Task: estimate the PBEsol ΔSCF on r2SCAN+rVV10 geometries result for an O atom (in C2H5O; bonded to C, and to 2 Hf of the surface) of reacted Si(OEt)4 (split into C6H15O3Si (on Hf and O) and C2H5O (on Hf)) on clean (001) face of HfO<sub>2</sub> in the monoclinic phase (coverage = 0.95/nm2) (remark: its lab check passed, but had no case like this; the surface is metastable, as it has a lower form; other products may be lower).
Answer: core-level O 1s binding energy (from the vacuum level of the adsorbate-free surface, calibrated to one measured line) 537.20 eV and core-level O 1s binding-energy shift (relative to the substrate's own line) 1.01 eV